First-principles data

Within GGA-PBEsol, RuCrTiN₃ (P3m1, trigonal) (at a pressure of 6 GPa) is found to have an a-axis length of 3.035 Å, a c-axis lattice parameter of 6.884 Å, a theoretical density of 7.346 g/cm³, an average distance from each atom to its closest neighbor of 2.014 Å and a mean bond length between the Ru site and its 6 nearest neighbours of 2.127 Å. Within GGA-PBE, Ni₃Co₄Mn (P4̄m2, tetragonal) is found to have an a-axis length of 3.550 Å, a c-axis lattice parameter of 7.052 Å, a theoretical density of 8.720 g/cm³ and an average distance from each atom to its closest neighbor of 2.477 Å. Ni₄Fe (C2/m, monoclinic) (+0.8% axial strain in the [100] direction) was studied in GGA-PBE, where its a-axis length equals 8.363 Å, its unit-cell edge length b equals 2.489 Å, its c-axis lattice parameter equals 6.137 Å, its theoretical density equals 8.701 g/cm³, its average distance from each atom to its closest neighbor equals 2.489 Å and its shortest Fe–neighbor distance in the first coordination shell equals 2.489 Å. Measurements on unstrained Fe0.2Ni0.8 (alloy, fcc, Fm-3m) find a density of 8.65 g/cm³ (298 K). HfSiSe (P4/nmm, tetragonal) was studied in GGA-PBEsol, where its a-axis length equals 3.589 Å, its c-axis lattice parameter equals 8.199 Å, its theoretical density equals 8.980 g/cm³, its average distance from each atom to its closest neighbor equals 2.667 Å, its shortest Se–neighbor distance in the first coordination shell equals 2.732 Å and its longest Se bond length in the first coordination shell equals 3.203 Å. As measured, HfSiSe (P4/nmm) has a = 3.63, c = 8.32 Å (tetragonal) and a density of 8.65 g/cm³ (tetragonal, X-ray density). Al₅Ta₃ (Pmmm, orthorhombic) (ε_biax = -1.2% in the (010) plane) was studied in r²SCAN, where its a-axis length equals 3.805 Å, its unit-cell edge length b equals 4.112 Å, its c-axis lattice parameter equals 8.143 Å, its theoretical density equals 8.834 g/cm³, its average distance from each atom to its closest neighbor equals 2.739 Å and its shortest Al–neighbor distance in the first coordination shell equals 2.689 Å. Within PBE+D3(BJ), In3GaSe3S (P3m1) is found to have an a-axis length of 3.927 Å, a c-axis lattice parameter of 16.29 Å, a theoretical density of 5.213 g/cm³, an average distance from each atom to its closest neighbor of 2.586 Å, a shortest S–neighbor distance in the first coordination shell of 2.545 Å and a longest S bond length in the first coordination shell of 2.545 Å. Within GGA-PBEsol, SnPbK₂O₃ (C2, monoclinic) (ε_biax = +1% in the (001) plane) is found to have an a-axis length of 11.86 Å, a unit-cell edge length b of 8.438 Å, a c-axis lattice parameter of 8.370 Å, a theoretical density of 5.060 g/cm³, an average distance from each atom to its closest neighbor of 2.299 Å and a shortest K–neighbor distance in the first coordination shell of 2.793 Å. Within r²SCAN, RuRh (C2) (-1% biaxial strain in the (010) plane) is found to have an a-axis length of 8.044 Å, a unit-cell edge length b of 4.724 Å, a c-axis lattice parameter of 5.020 Å, a theoretical density of 12.58 g/cm³, an average distance from each atom to its closest neighbor of 2.626 Å and a shortest Ru–neighbor distance in the first coordination shell of 2.624 Å. Within r²SCAN, NbTi₃ZrN₅ (I4mm, tetragonal) (ε_biax = -1.2% in the (001) plane) is found to have an a-axis length of 3.049 Å, a c-axis lattice parameter of 21.93 Å, a theoretical density of 6.480 g/cm³, an average distance from each atom to its closest neighbor of 2.121 Å, a shortest Zr–neighbor distance in the first coordination shell of 2.156 Å and a longest Zr bond length in the first coordination shell of 2.247 Å. Within r²SCAN, ordered In₀.₅Al₀.₅N (P6̄m2, hexagonal) is found to have an a-axis length of 3.557 Å, a c-axis lattice parameter of 4.603 Å, a theoretical density of 5.590 g/cm³, an average distance from each atom to its closest neighbor of 2.054 Å, a shortest In–neighbor distance in the first coordination shell of 2.054 Å and a longest In bond length in the first coordination shell of 2.054 Å. Within GGA-PBE, ordered Sc₀.₈₇₅In₀.₁₂₅N (P2/m, monoclinic) is found to have an a-axis length of 5.564 Å, a unit-cell edge length b of 3.216 Å, a c-axis lattice parameter of 10.64 Å, a theoretical density of 4.794 g/cm³, an average distance from each atom to its closest neighbor of 2.250 Å and a lattice parameter β (conventional cell) of 99.83 °. Within GGA-PBE, Sn₂GeTe₃ (P3̄m1, trigonal) (+0.8% axial strain in the [11̄00] direction) is found to have an a-axis length of 4.448 Å, a c-axis lattice parameter of 10.83 Å, a theoretical density of 6.226 g/cm³, an average distance from each atom to its closest neighbor of 3.110 Å, a shortest Te–neighbor distance in the first coordination shell of 3.039 Å and a longest Te bond length in the first coordination shell of 3.188 Å. MoPtS4 (P-3m1) (+2% uniaxial strain along [0001]) was studied in PBE+D3(BJ), where its a-axis length equals 3.233 Å, its c-axis lattice parameter equals 23.59 Å, its theoretical density equals 6.519 g/cm³, its average distance from each atom to its closest neighbor equals 2.419 Å, its shortest Pt–neighbor distance in the first coordination shell equals 2.394 Å and its longest Pt bond length in the first coordination shell equals 2.466 Å. Within GGA-PBEsol, 4H-SiC (ε_biax = -0.8% in the (0001) plane) is found to have an a-axis length of 3.055 Å, a c-axis lattice parameter of 10.10 Å, a theoretical density of 3.263 g/cm³, an average distance from each atom to its closest neighbor of 1.874 Å, a shortest Si–neighbor distance in the first coordination shell of 1.873 Å and a longest Si bond length in the first coordination shell of 1.893 Å. Experimentally, unstrained SiC (4H, P63mc) has a = 3.073, c = 10.05 Å and a density of 3.2 g/cm³. GeSn2N4 (P21/m) was studied in GGA-PBE, where its a-axis length equals 8.627 Å, its unit-cell edge length b equals 3.344 Å, its c-axis lattice parameter equals 8.694 Å, its theoretical density equals 5.556 g/cm³, its average distance from each atom to its closest neighbor equals 1.939 Å and its lattice parameter β (conventional cell) equals 119.2 °. Within GGA-PBEsol, BiPtLa (P6̄m2, hexagonal) (at a pressure of 2 GPa) is found to have an a-axis length of 4.653 Å, a c-axis lattice parameter of 4.026 Å, a theoretical density of 11.94 g/cm³, an average distance from each atom to its closest neighbor of 2.910 Å and a mean bond length between the La site and its 12 nearest neighbours of 3.357 Å.